Calculated properties

(010)-oriented monoclinic Sr2GeO4 surface (P2_1/c) | r2SCAN | E_surf: 0.89 J/m²